According to LAK on r2SCAN geometries, an O atom (neighbours Ga at 1.88 Å (which has 3 O), Zn at 2.05 Å (5 O), Zn at 2.10 Å (4 O), In at 2.17 Å (6 O); 2.9 Å from the defect) at an O vacancy (charge +1; the missing O was bonded to 1 In, 1 Ga and 2 Zn; nearest metals Ga at 1.6 Å, Zn at 2.1 Å, In at 2.3 Å, Zn at 2.7 Å and Ga at 3.4 Å) in a-InGaZnO4 (cooling rate 270 K/ps) (remark: not checked against measurements; a learned potential made the glass; the structure isn't a minimum in HSE06; this form is never the stable one in HSE06) has a ¹⁷O a_iso of -38.3 MHz, a ¹⁷O HFC tensor principal value of least magnitude of -26.3 MHz, a principal ¹⁷O hyperfine coupling constant of intermediate magnitude of -26.5 MHz and a largest-magnitude ¹⁷O A-tensor principal component of -62.1 MHz.